DFT results

Q: What does PBEsol give for NiNbZrP (P2$_{1}$/m, no. 11)?
A: The energy of formation is -0.94 eV/atom.

Q: What does HISS give for neutral antisite Bi on the S sublattice (Bi$_\text{S}$) in a sheet of Bi$_{2}$S$_{2}$Se (35-atom cell)?
A: The calculated widest gap near the Fermi level is 1.053 eV, the calculated gap between filled and empty levels is 0.296 eV, the net spin moment of the cell is 1 μB and the largest spin moment on one atom is 0.315 μB.

Q: What does LDA give for BiTaO4 (P-1) (remark: doubtful: it includes the strain energy of another functional's geometry)?
A: The energy of formation is -2.60 eV/atom.

Task: estimate the r2SCAN+D3(BJ) result for a Zr dopant on a Nb site (Zr$_\text{Nb}$) in 1T-niobium ditelluride (1 in 9).
Answer: lattice constant a 3.715 Å, lattice constant c 6.803 Å, mean distance from the doped site to its 6 nearest neighbours 2.845 Å and change in volume per atom 0.775 %

Q: What does RS-DDH give for an I dopant on a S site (I$_\text{S}$) (site 2 of 3) in ScNaP$_{2}$S$_{6}$ (Fdd2, no. 43) (1 in 24) (remark: doubtful)?
A: The calculated widest gap near the Fermi level is 1.980 eV.

Q: What does r2SCAN give for the (010) IrTe$_{5}$ surface (C2/m, no. 12) (10.2 Å film)?
A: The work function is 4.85 eV.

Task: estimate the PBEsol+SOC result for a Re dopant on an Ag site (Re$_\text{Ag}$) in delafossite silver indium oxide (R$\bar{3}$m, no. 166) (1 in 7) (remark: doubtful: the moment doesn't fit the electron count, so bands are partly filled on this k-mesh).
Answer: net spin moment of the cell 3.371 μB, largest spin moment on one atom 2.703 μB and largest orbital moment on one atom, in size 0.276 μB

Task: estimate the PET-OMAD-S (machine-learned potential) result for BiSc$_{8}$Sb$_{3}$S$_{4}$ (Fmm2, no. 42).
Answer: volume 21.3 Å³/atom